DFT results

1. triclinic C3F6 [P-1], at p = 4 GPa: r2SCAN+D3(BJ) maximum first-shell bond length around fluorine 1.346 angstrom, dilatation ΔV/V -16.66 %